DFT results

compound, space group, case, theory, remark, Fermi-contact hyperfine coupling a for silicon-29 [MHz], axial component b of the ²⁹Si hyperfine tensor (A∥ = a + 2b) [MHz]
4H-silicon carbide, -, "P–Mg defect pair (PC–MgSi), 4H polytype, charge 0, spin 1/2, on the quasi-cubic site of C and the quasi-cubic site of Si, about Cs symmetry, nucleus: Si with 4 C at 1.87 to 1.91 Å, 1.88 Å from the atom with the most spin", PBEsol on HSE06 geometries, the isotropic part lacks core polarization, 14.7, -0.35
diamond cubic Si, Fd-3m, "Ge on Si's site next to S on Si's site, charge +1, spin 1/2, about C3v symmetry, nucleus: Si with 1 S at 2.34 Å and 3 Si at 2.34 to 2.37 Å, 4.19 Å from the atom with the most spin, mean of 3 alike", r²SCAN on HSE06 geometries, the isotropic part lacks core polarization, -6.73, -4.39